Calculated properties

α-quartz GeO2 (P3121), B migration by the interstitial mechanism, path: the lowest for long-range travel along one line, charge +3; DFT-r2SCAN (remark: depends on the cell's size; a rival form or path lies close; not checked against measurements); lowest principal value of the elastic dipole difference, saddle point minus orientation-averaged ground state (positive = expansive): -4.2 eV; intermediate principal value of the saddle-point elastic dipole tensor relative to the orientation-averaged ground state (positive = expansive): 0.7 eV; largest eigenvalue of ΔPij = Pij(saddle) − ⟨Pij(ground state)⟩ averaged over orientations (positive for lattice expansion): 5.0 eV
θ-Al2O3, diffusion of interstitial Au, path: the lowest for long-range travel along one line, charge +1; DFT-HSE06 (remark: a rival form or path lies close; not checked against measurements); lowest principal value of the elastic dipole difference, saddle point minus orientation-averaged ground state (positive = expansive): -4.4 eV; intermediate principal value of the saddle-point elastic dipole tensor relative to the orientation-averaged ground state (positive = expansive): 1.6 eV; largest eigenvalue of ΔPij = Pij(saddle) − ⟨Pij(ground state)⟩ averaged over orientations (positive for lattice expansion): 7.7 eV
rhombohedral LaAlO3 (R-3c), Br migration by the interstitial mechanism, path: the lowest for long-range travel, charge +1; DFT-r2SCAN (remark: rough, as the host's stress is far from linear; a rival form or path lies close; an unconfirmed saddle; depends on the cell's size; not checked against measurements); lowest principal value of the elastic dipole difference, saddle point minus orientation-averaged ground state (positive = expansive): -10.6 eV; intermediate principal value of the saddle-point elastic dipole tensor relative to the orientation-averaged ground state (positive = expansive): -5.0 eV; largest eigenvalue of ΔPij = Pij(saddle) − ⟨Pij(ground state)⟩ averaged over orientations (positive for lattice expansion): 15.6 eV
cubic CaF2 (Fm-3m), diffusion of interstitial Ge, path: the lowest for long-range travel, charge 0; DFT-r2SCAN (remark: not checked against measurements); lowest principal value of the elastic dipole difference, saddle point minus orientation-averaged ground state (positive = expansive): -5.7 eV; intermediate principal value of the saddle-point elastic dipole tensor relative to the orientation-averaged ground state (positive = expansive): -3.7 eV; largest eigenvalue of ΔPij = Pij(saddle) − ⟨Pij(ground state)⟩ averaged over orientations (positive for lattice expansion): 7.2 eV
theta-TaN (P-6m2), Pt migration by the vacancy mechanism, path: the lowest for long-range travel within one plane, on Ta's site, paired with a vacancy of Ta; DFT-PBEsol (remark: not checked against measurements); lowest principal value of the elastic dipole difference, saddle point minus orientation-averaged ground state (positive = expansive): -0.1 eV; intermediate principal value of the saddle-point elastic dipole tensor relative to the orientation-averaged ground state (positive = expansive): 1.6 eV; largest eigenvalue of ΔPij = Pij(saddle) − ⟨Pij(ground state)⟩ averaged over orientations (positive for lattice expansion): 15.3 eV
wurtzite BeO (P6_3mc), diffusion of the Ti_Be-V_Be complex, path: the lowest for long-range travel within one plane, charge 0; DFT-PBEsol (remark: a rival form or path lies close; not checked against measurements); lowest principal value of the elastic dipole difference, saddle point minus orientation-averaged ground state (positive = expansive): -6.0 eV; intermediate principal value of the saddle-point elastic dipole tensor relative to the orientation-averaged ground state (positive = expansive): 3.6 eV; largest eigenvalue of ΔPij = Pij(saddle) − ⟨Pij(ground state)⟩ averaged over orientations (positive for lattice expansion): 17.1 eV
bixbyite Y2O3, diffusion of interstitial Mn, path: the lowest for long-range travel, charge +3; DFT-r2SCAN (remark: depends on the cell's size; a rival form or path lies close; the supercell may bias an open shell's anisotropy; not checked against measurements); lowest principal value of the elastic dipole difference, saddle point minus orientation-averaged ground state (positive = expansive): -16.4 eV; intermediate principal value of the saddle-point elastic dipole tensor relative to the orientation-averaged ground state (positive = expansive): -3.0 eV; largest eigenvalue of ΔPij = Pij(saddle) − ⟨Pij(ground state)⟩ averaged over orientations (positive for lattice expansion): 7.9 eV
C-type Sc2O3, diffusion of the Ca_Sc-V_Sc complex, path: the lowest for long-range travel, charge -4; DFT-HSE06 (remark: the pair may not be bound; a rival form or path lies close; not checked against measurements); lowest principal value of the elastic dipole difference, saddle point minus orientation-averaged ground state (positive = expansive): -7.8 eV; intermediate principal value of the saddle-point elastic dipole tensor relative to the orientation-averaged ground state (positive = expansive): 4.5 eV; largest eigenvalue of ΔPij = Pij(saddle) − ⟨Pij(ground state)⟩ averaged over orientations (positive for lattice expansion): 6.6 eV
zinc-blende ZnS, diffusion of interstitial Na, path: the lowest for long-range travel, charge +1; DFT-HSE06 (remark: not checked against measurements); lowest principal value of the elastic dipole difference, saddle point minus orientation-averaged ground state (positive = expansive): -1.5 eV; intermediate principal value of the saddle-point elastic dipole tensor relative to the orientation-averaged ground state (positive = expansive): 4.4 eV; largest eigenvalue of ΔPij = Pij(saddle) − ⟨Pij(ground state)⟩ averaged over orientations (positive for lattice expansion): 9.3 eV
zinc-blende CdTe, diffusion of interstitial B, path: the lowest for long-range travel, charge +3; DFT-HSE06 (remark: not checked against measurements); lowest principal value of the elastic dipole difference, saddle point minus orientation-averaged ground state (positive = expansive): -7.3 eV; intermediate principal value of the saddle-point elastic dipole tensor relative to the orientation-averaged ground state (positive = expansive): -6.5 eV; largest eigenvalue of ΔPij = Pij(saddle) − ⟨Pij(ground state)⟩ averaged over orientations (positive for lattice expansion): -1.9 eV